Within RPBE//r²SCAN+rVV10, the etch step (*O)2SiF2 + H2O(g) → (*O)SiF2(OH) + *OH (H2O breaking the Si-O back bond; once the site has reacted with 1 HF) on silanol-terminated alpha-cristobalite SiO₂ (101) surface, 4.9 OH nm⁻², all single silanols (periodic surface cell, 1.63 nm² in area) (remark: r2SCAN+rVV10 missed its lab check on barriers; a higher saddle may lie on the way) is found to have an activation barrier relative to the adsorbed state of 1.51 eV, a transition-state energy relative to the separated reactants of 1.15 eV and an Eb,rev of 0.85 eV. Within r²SCAN+rVV10, the reaction NH3(g) → NH2* + H* (dissociative adsorption) at neighbouring atoms of two dimers in one row (bare Si and bare Si) on clean Si(001)-(2×1) surface (slab model with a 2.36 nm² lateral cell) (remark: this method missed its lab check on barriers; the path was followed in a higher electronic state) is found to have an activation barrier relative to the adsorbed state of 1.04 eV, a transition-state energy relative to the separated reactants of -0.61 eV and an energy barrier of the reverse step of 1.60 eV.